Relaxed structures from a DFT study of interstitial H near the interface of Si3N4 on Si(111)

They can include metastable forms and reference structures, such as a clean host or a free molecule. Learned potentials proposed many of the starting structures, and made any amorphous part.

A periodic cell (H26N83Si172, net moment 1 μB), relaxed in HSE06:
281
Lattice="11.5491 0 0 0 13.3358 0 -0.9832 0.6514 26.3475" pbc="T T T"
Si 7.434 6.505 0.449
Si 1.615 3.393 0.488
Si 11.143 6.689 0.46
Si 3.618 6.927 0.555
Si 11.226 0.314 0.727
Si 5.281 3.601 0.704
Si 1.781 10.183 0.656
Si 5.687 10.206 0.715
Si 3.49 0.188 0.772
Si 9.317 10.235 0.921
Si 9.35 3.388 0.996
Si 7.491 0.186 1.151
Si 1.645 5.698 1.156
Si 11.314 9.001 1.258
Si 7.474 8.845 1.377
Si 5.445 5.766 1.519
Si 3.682 9.101 1.45
Si 1.573 12.397 1.492
Si 5.465 12.406 1.544
Si 3.486 2.386 1.564
Si 7.263 2.481 1.603
Si 9.328 5.669 1.586
Si 11.331 2.413 1.71
Si 9.436 12.42 1.794
Si 1.67 5.712 3.617
Si 11.324 9.022 3.711
Si 7.45 8.974 3.772
Si 3.635 9.059 3.81
Si 3.554 2.398 3.904
Si 7.387 2.427 3.939
Si 9.357 5.721 3.92
Si 5.511 5.756 3.876
Si 1.63 12.402 3.862
Si 5.484 12.412 3.88
Si 11.309 2.39 4.016
Si 9.428 12.392 4.072
Si 1.69 7.911 4.527
Si 3.547 4.639 4.588
Si 11.337 4.647 4.61
Si 9.401 7.956 4.616
Si 7.423 11.235 4.562
Si 3.57 11.276 4.607
Si 1.67 1.264 4.739
Si 5.481 1.292 4.696
Si 9.334 1.309 4.733
Si 7.418 4.637 4.698
Si 5.523 7.96 4.669
Si 11.332 11.214 4.683
Si 1.691 7.919 6.925
Si 7.41 11.254 6.923
Si 5.506 1.294 7.041
Si -0.225 4.632 6.962
Si 3.557 4.623 6.956
Si 7.442 4.627 7.036
Si 9.383 7.947 6.981
Si 5.511 7.957 7.022
Si -0.235 11.275 7.022
Si 3.59 11.28 6.95
Si 1.676 1.278 7.082
Si 9.339 1.288 7.077
Si 1.689 10.151 7.716
Si 9.349 10.181 7.708
Si 1.655 3.518 7.838
Si 5.489 3.543 7.772
Si 9.396 3.526 7.78
Si -0.233 6.831 7.754
Si 3.597 6.811 7.79
Si 7.437 6.848 7.781
Si 5.498 10.186 7.788
Si -0.265 13.518 7.83
Si 3.606 13.476 7.789
Si 7.404 13.459 7.793
Si 1.688 10.182 10.041
Si 9.35 10.187 10.036
Si 9.412 3.517 10.124
Si 5.497 3.559 10.123
Si -0.233 6.817 10.108
Si 7.418 6.834 10.13
Si 3.624 13.466 10.123
Si 1.646 3.518 10.226
Si 3.623 6.784 10.164
Si 5.496 10.19 10.155
Si 7.396 13.428 10.155
Si -0.255 13.553 10.202
Si 7.437 2.377 10.574
Si -0.254 9.078 10.714
Si 3.613 2.356 10.837
Si 3.557 9.023 10.831
Si 7.445 9.068 10.836
Si 9.35 5.739 10.872
Si 1.69 12.396 10.88
Si 9.373 12.379 10.885
Si 1.682 5.752 11.017
Si -0.285 2.438 11.112
Si 5.553 5.726 11.096
Si 5.468 12.367 11.098
H 7.495 2.189 12.449
Si -0.283 9.071 13.005
Si 3.642 2.342 13.145
Si 3.472 9.029 13.146
Si 9.344 5.77 13.203
Si 7.401 9.071 13.156
Si 9.374 12.359 13.214
Si 1.67 12.451 13.221
Si 1.775 5.79 13.411
Si 5.399 12.294 13.538
Si -0.302 2.566 13.557
Si 5.603 5.722 13.55
Si 9.361 8.023 13.877
Si -0.204 11.249 13.897
Si 1.678 1.374 14.031
Si 7.494 2.237 14.024
Si 5.435 8.084 13.999
Si 7.451 11.238 14.013
Si 3.658 4.47 14.1
Si 1.524 8.051 14.079
Si -0.258 5.027 14.22
Si 3.383 11.104 14.168
Si 9.559 1.047 14.375
Si 5.305 1.152 14.41
Si 7.629 4.65 14.415
H 7.624 11.055 15.487
N 9.676 8.212 15.593
N 5.386 8.687 15.623
N 0.156 11.208 15.634
N 1.941 1.489 15.744
N 3.585 3.868 15.707
N -0.552 5.867 15.831
N 1.036 8.422 15.8
N 3.007 10.443 15.813
H 6.584 2.444 15.889
N 9.891 13.55 15.897
H 9.359 9.103 15.961
N 4.734 1.157 16.123
N 8.069 4.876 16.102
H 6.128 8.324 16.216
Si 3.347 2.241 16.334
Si -0.428 7.614 16.317
Si 1.337 10.094 16.325
H 1.533 0.797 16.375
Si 4.313 9.571 16.629
H -0.338 3.171 16.653
Si 9.708 5.025 16.668
Si -0.558 12.37 16.689
N 6.987 2.364 16.821
N 10.245 3.394 16.856
Si 8.789 13.331 17.218
Si 7.069 4.027 17.334
Si 4.029 4.42 17.302
N 7.058 13.036 17.293
Si 5.919 1.156 17.425
H 3.232 7.634 17.518
H 8.191 7.861 17.546
N 5.612 4.747 17.564
H 3.526 12.436 17.594
H 1.959 5.388 17.704
N 5.232 10.573 17.68
N 9.69 11.897 17.699
N 0.669 13.046 17.745
N 3.672 8.507 17.795
N 3.285 2.887 17.908
N 2.901 5.527 18.048
N 10.842 8.164 18.048
N 0.998 10.398 18.026
Si 6.619 11.516 18.048
H 0.327 0.546 18.209
N 9.6 5.814 18.194
Si 9.629 2.729 18.298
N 9.352 1.058 18.43
Si 9.284 7.439 18.415
N 7.853 10.366 18.542
N 3.229 12.147 18.519
N 8.163 3.624 18.665
Si 1.568 11.925 18.723
H 10.129 5.393 18.947
Si 0.09 9.34 19.044
N 5.112 1.424 19.058
H 0.147 3.504 19.164
Si 4.46 11.147 19.181
Si 9.245 11.209 19.164
Si 4.441 8.376 19.306
N -0.609 2.893 19.439
N 6.133 8.113 19.383
Si 3.762 2.561 19.476
N 5.886 12.067 19.49
H 7.312 1.085 19.557
Si 7.345 9.256 19.686
Si 3.072 5.575 19.755
Si 8.673 0.673 19.948
H 1.651 1.695 19.939
N 8.478 7.786 20.006
N 10.348 10.151 20.019
N 3.706 7.123 20.15
Si 7.793 4.175 20.205
Si 5.574 13.572 20.196
N 4.061 4.163 20.291
N 6.615 5.415 20.32
N 4.129 9.809 20.27
N 8.593 12.333 20.325
N 1.185 8.998 20.358
N 2.44 1.983 20.508
N 1.526 6.107 20.548
Si 6.835 7.017 20.484
N 1.514 11.957 20.454
Si 2.204 7.686 20.834
H 9.079 7.894 20.829
Si 10.372 3.156 21.016
N 9.287 4.521 20.95
N 9.163 1.818 21.157
N 6.766 3.234 21.248
Si 5.505 4.416 21.238
N 7.204 9.938 21.223
N 4.377 12.936 21.29
Si 1.363 10.477 21.38
N 6.573 0.645 21.582
Si 2.77 12.501 21.634
Si 7.743 11.549 21.725
N 0.332 3.913 21.793
Si 10.214 10.098 21.794
Si 0.665 5.572 21.915
Si 7.608 1.958 21.982
Si 3.77 9.644 22.037
Si 2.078 1.957 22.219
N 6.534 7.357 22.154
N 2.74 10.926 22.347
N 2.726 8.259 22.379
Si 9.436 5.037 22.537
N -0.837 6.205 22.534
N 0.149 10.433 22.525
Si 6.606 8.978 22.551
N 9.124 11.165 22.607
Si 5.495 13.132 22.591
N 9.611 8.697 22.761
N 2.431 13.675 22.776
N 5.191 4.988 22.881
N 6.54 11.889 23.02
H 2.605 5.484 23.118
N 5.082 9.553 23.067
N 0.604 1.918 23.192
N 3.337 2.692 23.258
N 8.062 5.509 23.327
N 1.686 5.885 23.292
N 9.953 3.606 23.404
Si 6.464 6.111 23.395
Si 0.101 3.521 23.492
N 7.814 1.903 23.677
Si 10.483 7.476 23.658
Si 1.972 7.544 23.776
Si 8.905 9.919 23.795
Si 3.302 1.077 24.036
Si 4.398 3.853 24.01
N 4.967 13.908 24.025
N 0.425 8.207 24.137
N 7.288 9.531 24.085
Si 5.948 10.652 24.077
Si 0.188 9.942 24.182
Si 6.361 1.53 24.57
Si 9.128 2.668 24.592
Si 0.592 1.712 24.902
N 5.605 2.986 24.884
N 10.17 10.159 24.913
Si 8.357 5.703 25.008
H 3.898 8.006 24.953
H 2.018 11.196 24.966
N 9.68 6.878 25.131
N 0.636 3.489 25.16
H 6.287 3.661 25.223
N 6.737 6.451 25.154
N 2.969 7.659 25.165
H 4.952 12.252 25.222
H 3.386 5.576 25.321
N 1.127 10.83 25.27
H 10.132 11.085 25.319
N 2.162 0.993 25.386
N 10.357 1.472 25.351
N 3.879 4.695 25.395
N 5.061 11.25 25.381
N 8.547 4.037 25.596
H 7.668 13.325 25.61
H 8.145 11.275 25.831
N 7.076 0.766 25.869

A periodic cell (H26N83Si172, net moment 1 μB), relaxed in HSE06:
281
Lattice="11.5491 0 0 0 13.3358 0 -0.9832 0.6514 26.3475" pbc="T T T"
Si 7.439 6.499 0.446
Si 1.617 3.388 0.488
Si 11.146 6.682 0.461
Si 3.618 6.92 0.562
Si 11.231 0.311 0.723
Si 5.285 3.597 0.699
Si 1.784 10.179 0.656
Si 5.692 10.205 0.71
Si 3.495 0.186 0.77
Si 9.322 10.235 0.923
Si 9.353 3.382 0.991
Si 7.493 0.185 1.145
Si 1.645 5.689 1.176
Si 11.316 8.998 1.258
Si 7.477 8.847 1.383
Si 3.687 9.098 1.449
Si 5.448 5.761 1.519
Si 1.576 12.395 1.489
Si 5.47 12.404 1.544
Si 3.489 2.385 1.565
Si 7.266 2.478 1.6
Si 9.33 5.662 1.587
Si 11.332 2.41 1.712
Si 9.438 12.421 1.795
Si 1.663 5.704 3.65
Si 11.32 9.024 3.712
Si 7.445 8.985 3.783
Si 3.632 9.061 3.809
Si 3.551 2.399 3.909
Si 7.383 2.428 3.938
Si 9.349 5.723 3.923
Si 5.508 5.757 3.881
Si 1.626 12.405 3.86
Si 5.481 12.416 3.882
Si 11.303 2.39 4.02
Si 9.423 12.398 4.075
Si 1.686 7.915 4.53
Si 3.553 4.635 4.614
Si 11.316 4.641 4.641
Si 9.395 7.96 4.618
Si 3.566 11.28 4.607
Si 7.418 11.252 4.587
Si 1.665 1.266 4.743
Si 5.478 1.295 4.702
Si 9.326 1.313 4.741
Si 7.413 4.637 4.704
Si 5.519 7.963 4.671
Si 11.327 11.218 4.684
Si 1.682 7.925 6.925
Si 3.558 4.622 6.993
Si 7.426 4.631 7.045
Si 11.286 4.626 7.003
Si 5.503 7.967 7.023
Si 9.37 7.956 6.983
Si -0.244 11.285 7.023
Si 3.581 11.288 6.951
Si 7.402 11.283 6.959
Si 1.666 1.285 7.089
Si 5.497 1.302 7.05
Si 9.328 1.295 7.088
Si 1.678 10.158 7.716
Si 9.341 10.191 7.713
Si 1.638 3.524 7.848
Si 5.492 3.539 7.821
Si 9.352 3.518 7.841
Si -0.245 6.84 7.756
Si 3.588 6.823 7.795
Si 7.425 6.855 7.785
Si 5.486 10.197 7.794
Si -0.276 13.526 7.844
Si 3.597 13.482 7.798
Si 7.393 13.491 7.843
Si 1.675 10.194 10.039
Si 9.34 10.197 10.039
Si -0.244 6.829 10.106
Si 7.4 6.848 10.132
Si 3.611 13.479 10.132
Si 1.632 3.53 10.229
Si 5.544 3.535 10.189
Si 9.35 3.498 10.211
Si 3.614 6.796 10.165
Si 5.481 10.201 10.158
Si 7.389 13.476 10.23
Si -0.269 13.566 10.218
Si -0.265 9.089 10.714
Si 3.602 2.374 10.834
Si 3.542 9.036 10.831
Si 7.433 9.082 10.833
Si 9.338 5.755 10.864
Si 1.676 12.407 10.886
Si 9.36 12.385 10.898
Si 7.428 2.363 11.026
Si 1.67 5.765 11.012
Si -0.297 2.454 11.128
Si 5.537 5.739 11.104
Si 5.455 12.376 11.105
H 5.737 3.462 12.814
Si -0.295 9.1 13.003
Si 3.523 2.358 13.135
Si 3.439 9.073 13.143
Si 7.379 9.098 13.149
Si 9.347 5.844 13.185
Si 9.347 12.361 13.226
Si 1.637 12.473 13.225
Si 6.918 2.67 13.371
Si 1.758 5.813 13.402
Si 5.372 12.314 13.543
Si -0.349 2.61 13.569
Si 5.558 5.799 13.562
Si 9.352 8.076 13.878
Si -0.217 11.264 13.908
Si 1.6 1.382 14.039
Si 5.398 8.135 13.988
Si 7.421 11.257 14.021
Si 3.627 4.487 14.097
Si 1.508 8.07 14.075
Si -0.276 5.06 14.207
Si 3.356 11.135 14.178
Si 5.205 1.184 14.345
Si 9.618 1.026 14.389
Si 7.613 4.774 14.359
H 7.603 11.05 15.489
N 9.674 8.235 15.596
N 5.386 8.735 15.612
N 0.158 11.2 15.638
N 1.933 1.468 15.742
H 7.166 2.123 15.745
N 3.538 3.876 15.697
N -0.557 5.877 15.824
N 1.035 8.422 15.8
N 3.001 10.456 15.821
N 9.935 13.537 15.908
N 8.102 4.804 16.039
H 9.368 9.123 15.977
N 4.755 1.204 16.085
H 6.15 8.388 16.185
Si 3.332 2.24 16.316
Si -0.432 7.62 16.314
Si 1.338 10.091 16.328
H 1.531 0.783 16.384
Si 4.31 9.585 16.634
H -0.289 3.18 16.672
Si 9.722 5.004 16.653
Si -0.54 12.355 16.709
N 7.165 2.232 16.758
N 10.289 3.386 16.862
Si 7.115 3.913 17.246
Si 8.805 13.328 17.215
Si 4.041 4.383 17.284
N 7.074 12.999 17.268
Si 5.963 1.141 17.356
N 5.646 4.588 17.507
H 3.248 7.631 17.511
H 8.195 7.87 17.541
H 3.535 12.426 17.602
H 2.02 5.435 17.671
N 5.236 10.569 17.691
N 9.7 11.88 17.7
N 3.676 8.508 17.794
N 0.686 13.036 17.757
N 3.263 2.87 17.896
N 2.958 5.527 18.04
N 10.846 8.154 18.048
N 1.003 10.391 18.03
Si 6.632 11.499 18.045
H 0.341 0.535 18.221
N 9.58 5.804 18.172
Si 9.655 2.701 18.288
N 9.398 1.026 18.442
Si 9.284 7.431 18.405
N 7.863 10.351 18.541
N 3.241 12.143 18.53
N 8.178 3.591 18.631
Si 1.581 11.915 18.731
H 10.059 5.361 18.947
N 5.153 1.427 19.007
Si 0.096 9.329 19.047
H 0.153 3.508 19.162
Si 4.477 11.149 19.194
Si 9.254 11.195 19.164
Si 4.45 8.377 19.303
N -0.59 2.88 19.436
N 6.14 8.105 19.377
H 7.341 1.064 19.542
Si 3.782 2.549 19.451
N 5.91 12.061 19.49
Si 3.095 5.57 19.749
Si 7.355 9.243 19.684
Si 8.698 0.655 19.95
H 1.662 1.728 19.925
N 8.485 7.771 20
N 10.355 10.137 20.022
Si 7.8 4.164 20.165
N 3.72 7.12 20.151
Si 5.598 13.58 20.167
N 4.08 4.154 20.271
N 6.622 5.406 20.29
N 4.142 9.805 20.274
N 8.606 12.317 20.328
N 1.196 8.989 20.359
N 2.464 1.972 20.498
N 1.543 6.097 20.539
Si 6.841 7.005 20.475
N 1.52 11.948 20.459
Si 2.216 7.679 20.833
H 9.088 7.877 20.821
N 9.292 4.512 20.929
Si 10.382 3.147 21.007
N 9.179 1.807 21.156
N 6.784 3.229 21.226
Si 5.521 4.405 21.222
N 7.215 9.923 21.221
N 4.385 12.945 21.262
Si 1.375 10.47 21.383
N 6.58 0.65 21.567
Si 2.783 12.498 21.624
Si 7.752 11.534 21.72
N 0.34 3.907 21.784
Si 10.224 10.087 21.795
Si 0.673 5.565 21.902
Si 7.621 1.955 21.971
Si 3.779 9.637 22.038
N 6.542 7.344 22.146
Si 2.094 1.952 22.209
N 2.755 10.924 22.346
N 2.733 8.253 22.38
Si 9.441 5.028 22.518
N -0.831 6.198 22.521
Si 6.614 8.965 22.55
N 0.159 10.422 22.527
N 9.132 11.155 22.608
Si 5.501 13.131 22.568
N 9.618 8.687 22.762
N 2.444 13.67 22.77
N 5.206 4.975 22.869
N 6.541 11.883 23.003
H 2.608 5.474 23.114
N 5.091 9.54 23.067
N 0.62 1.918 23.188
N 3.349 2.687 23.253
N 8.072 5.502 23.319
N 1.69 5.877 23.285
N 9.961 3.602 23.394
Si 6.474 6.101 23.387
Si 0.11 3.519 23.485
N 7.822 1.9 23.668
Si 10.49 7.465 23.654
Si 1.977 7.535 23.775
Si 8.913 9.91 23.795
Si 3.313 1.073 24.03
Si 4.41 3.845 24.003
N 4.977 13.901 24.01
N 0.43 8.197 24.139
N 7.295 9.526 24.082
Si 5.955 10.648 24.069
Si 0.194 9.931 24.183
Si 6.369 1.521 24.559
Si 9.136 2.664 24.584
Si 0.602 1.711 24.897
N 5.613 2.977 24.881
N 10.175 10.15 24.915
Si 8.367 5.695 25.001
H 3.901 7.983 24.962
H 2.022 11.189 24.965
N 6.747 6.443 25.149
N 9.691 6.867 25.13
N 0.64 3.488 25.158
H 6.296 3.65 25.222
N 2.968 7.645 25.169
H 4.956 12.248 25.212
N 10.365 1.469 25.347
H 3.395 5.57 25.314
N 1.132 10.822 25.271
H 10.137 11.078 25.316
N 2.173 0.992 25.383
N 3.891 4.691 25.388
N 5.07 11.247 25.375
N 8.554 4.031 25.591
H 7.667 13.313 25.608
H 8.15 11.274 25.832
N 7.079 0.759 25.863

A periodic cell (H26N83Si172, charge -1), relaxed in HSE06:
281
Lattice="11.5491 0 0 0 13.3358 0 -0.9832 0.6514 26.3475" pbc="T T T"
Si 1.615 3.391 0.494
Si 7.436 6.505 0.451
Si 11.144 6.687 0.464
Si 3.616 6.924 0.562
Si 11.228 0.314 0.729
Si 5.283 3.601 0.703
Si 1.781 10.183 0.653
Si 5.69 10.207 0.71
Si 3.494 0.189 0.772
Si 9.319 10.236 0.924
Si 9.351 3.387 0.996
Si 7.493 0.187 1.146
Si 1.643 5.692 1.179
Si 11.314 9.001 1.266
Si 7.475 8.851 1.389
Si 3.684 9.102 1.45
Si 5.446 5.764 1.524
Si 1.576 12.398 1.493
Si 5.47 12.405 1.546
Si 3.488 2.386 1.571
Si 7.265 2.48 1.606
Si 9.328 5.667 1.59
Si 11.329 2.413 1.718
Si 9.436 12.422 1.799
Si 1.668 5.703 3.654
Si 11.322 9.023 3.717
Si 7.447 8.989 3.791
Si 3.636 9.062 3.811
Si 3.557 2.397 3.914
Si 7.385 2.426 3.943
Si 9.352 5.721 3.929
Si 5.512 5.757 3.886
Si 1.629 12.404 3.866
Si 5.485 12.414 3.885
Si 11.304 2.389 4.027
Si 9.424 12.397 4.079
Si 1.69 7.915 4.531
Si 3.558 4.634 4.621
Si 11.321 4.641 4.647
Si 9.396 7.958 4.625
Si 3.57 11.279 4.614
Si 7.42 11.253 4.604
Si 1.668 1.266 4.748
Si 5.483 1.29 4.709
Si 7.416 4.634 4.714
Si 5.523 7.963 4.679
Si 11.33 11.218 4.69
Si 9.327 1.309 4.751
Si 1.69 7.921 6.924
Si -0.255 4.622 7.01
Si 3.575 4.616 7.001
Si 5.513 7.966 7.033
Si 9.374 7.952 6.99
Si -0.239 11.28 7.029
Si 3.59 11.284 6.959
Si 7.409 11.3 6.979
Si 1.673 1.28 7.093
Si 5.516 1.286 7.055
Si 9.322 1.283 7.097
Si 7.436 4.622 7.056
Si 1.686 10.154 7.719
Si 9.343 10.187 7.719
Si 5.505 3.516 7.827
Si 9.365 3.505 7.844
Si -0.236 6.839 7.758
Si 3.595 6.821 7.798
Si 7.433 6.847 7.799
Si 5.499 10.197 7.805
Si -0.272 13.524 7.845
Si 3.607 13.481 7.802
Si 1.65 3.521 7.851
Si 7.398 13.496 7.909
Si 1.685 10.196 10.044
Si 9.341 10.209 10.045
Si -0.229 6.843 10.107
Si 7.417 6.827 10.149
Si 3.63 13.465 10.137
Si 1.641 3.524 10.232
Si 5.517 3.535 10.195
Si 9.378 3.506 10.206
Si 3.627 6.799 10.166
Si 5.495 10.208 10.172
Si -0.273 13.555 10.219
Si 7.387 0.299 10.303
Si -0.258 9.099 10.709
Si 3.599 2.361 10.825
Si 3.552 9.036 10.826
Si 7.442 9.069 10.833
Si 9.371 5.75 10.866
Si 1.684 12.408 10.872
Si 9.323 12.407 10.868
Si 1.685 5.766 11.003
Si -0.283 2.451 11.11
Si 5.54 5.723 11.099
Si 5.499 12.39 11.097
Si 7.436 2.684 11.289
H 7.416 4.199 11.922
Si -0.282 9.079 12.999
Si 3.627 2.353 13.13
Si 3.472 9.039 13.141
Si 9.347 5.79 13.184
Si 7.396 9.077 13.153
Si 9.378 12.344 13.192
Si 1.669 12.454 13.211
Si 1.776 5.797 13.396
Si 5.606 5.727 13.536
Si 5.393 12.316 13.532
Si -0.305 2.564 13.55
Si 7.48 2.262 13.694
Si 9.363 8.033 13.87
Si -0.203 11.252 13.883
Si 1.675 1.374 14.02
Si 5.43 8.081 13.993
Si 7.444 11.248 14.005
Si 3.655 4.483 14.087
Si 1.523 8.055 14.066
Si -0.259 5.033 14.197
Si 3.386 11.115 14.161
Si 9.529 1.047 14.31
Si 7.637 4.622 14.333
Si 5.333 1.199 14.353
H 7.622 11.055 15.477
N 9.675 8.215 15.591
N 5.385 8.703 15.614
N 0.146 11.214 15.626
N 1.962 1.459 15.732
N 3.551 3.877 15.694
H 7.124 2.123 15.82
N -0.548 5.866 15.82
N 1.034 8.425 15.792
N 3.001 10.451 15.811
N 9.859 13.569 15.869
N 8.089 4.805 16.043
H 9.379 9.116 15.952
N 4.782 1.221 16.084
H 6.146 8.37 16.199
Si 3.353 2.24 16.308
Si -0.428 7.608 16.302
Si 1.329 10.1 16.312
H 1.542 0.783 16.37
Si 9.71 5.008 16.637
Si 4.305 9.573 16.619
H -0.304 3.177 16.656
Si -0.579 12.386 16.661
N 7.163 2.242 16.831
N 10.28 3.393 16.863
Si 8.774 13.357 17.203
Si 7.114 3.938 17.266
Si 4.04 4.387 17.282
N 7.051 13.01 17.281
Si 5.948 1.15 17.383
N 5.64 4.605 17.531
H 3.24 7.628 17.509
H 8.183 7.883 17.535
H 3.521 12.422 17.58
H 2.009 5.429 17.67
N 5.226 10.566 17.681
N 9.677 11.904 17.676
N 0.656 13.044 17.73
N 3.671 8.505 17.789
N 3.266 2.871 17.893
N 2.946 5.523 18.041
N 10.843 8.157 18.042
N 0.998 10.394 18.019
Si 6.618 11.503 18.04
H 0.316 0.542 18.199
N 9.574 5.815 18.158
Si 9.648 2.714 18.289
N 9.394 1.038 18.44
Si 9.278 7.44 18.389
N 7.855 10.36 18.535
N 3.224 12.149 18.511
N 8.184 3.613 18.649
Si 1.559 11.927 18.706
H 10.097 5.39 18.913
N 5.136 1.429 19.025
Si 0.09 9.337 19.033
Si 9.247 11.212 19.143
H 0.149 3.517 19.161
Si 4.457 11.149 19.174
Si 4.443 8.379 19.297
N -0.593 2.889 19.438
N 6.134 8.111 19.377
H 7.335 1.082 19.546
Si 3.772 2.554 19.452
N 5.889 12.059 19.487
Si 3.087 5.573 19.747
Si 7.35 9.25 19.677
Si 8.693 0.667 19.943
H 1.642 1.753 19.925
N 8.48 7.779 19.992
N 10.349 10.153 20.007
N 3.711 7.124 20.148
Si 7.799 4.174 20.178
Si 5.586 13.577 20.172
N 4.071 4.159 20.278
N 6.618 5.413 20.301
N 4.128 9.809 20.264
N 8.596 12.327 20.317
N 1.185 8.996 20.352
N 1.513 11.959 20.442
N 2.449 1.979 20.499
N 1.535 6.103 20.54
Si 6.839 7.013 20.474
Si 2.207 7.686 20.828
H 9.086 7.885 20.81
N 9.29 4.519 20.942
Si 10.377 3.154 21.007
N 9.177 1.812 21.159
N 6.779 3.235 21.234
Si 5.515 4.411 21.225
N 7.208 9.931 21.214
N 4.377 12.954 21.269
Si 1.364 10.48 21.368
N 6.578 0.649 21.568
Si 2.772 12.507 21.616
Si 7.743 11.544 21.709
N 0.336 3.912 21.791
Si 10.216 10.098 21.782
Si 0.669 5.572 21.906
Si 7.617 1.958 21.971
Si 3.77 9.645 22.028
N 6.538 7.352 22.146
Si 2.085 1.958 22.21
N 2.743 10.932 22.334
N 2.726 8.261 22.375
Si 9.439 5.034 22.529
N -0.833 6.204 22.528
Si 6.607 8.975 22.542
N 0.151 10.434 22.516
N 9.123 11.163 22.597
Si 5.495 13.137 22.571
N 9.614 8.696 22.754
N 2.435 13.675 22.769
N 5.2 4.983 22.872
N 6.535 11.887 23.001
H 2.607 5.484 23.114
N 5.082 9.55 23.059
N 0.612 1.921 23.192
N 3.342 2.692 23.253
N 8.068 5.509 23.324
N 1.688 5.886 23.286
N 9.957 3.61 23.406
Si 6.47 6.109 23.389
Si 0.105 3.523 23.491
N 7.818 1.904 23.669
Si 10.485 7.476 23.653
Si 1.973 7.545 23.773
Si 8.906 9.919 23.785
Si 3.306 1.077 24.029
Si 4.404 3.851 24.004
N 4.971 13.907 24.012
N 0.426 8.208 24.131
N 7.289 9.533 24.075
Si 5.948 10.653 24.065
Si 0.187 9.943 24.174
Si 6.365 1.526 24.561
Si 9.131 2.669 24.589
Si 0.598 1.715 24.901
N 5.608 2.981 24.88
N 10.169 10.157 24.904
Si 8.362 5.703 25.006
H 3.896 7.994 24.961
H 2.015 11.198 24.962
N 9.687 6.876 25.13
N 0.639 3.491 25.162
H 6.288 3.654 25.228
N 6.741 6.451 25.151
N 2.964 7.653 25.167
H 4.958 12.252 25.215
H 3.39 5.573 25.318
N 1.124 10.831 25.265
H 10.13 11.077 25.323
N 2.169 0.994 25.383
N 10.36 1.474 25.351
N 3.888 4.694 25.391
N 5.066 11.25 25.374
N 8.547 4.037 25.595
H 7.676 13.327 25.608
H 8.147 11.272 25.833
N 7.077 0.764 25.863
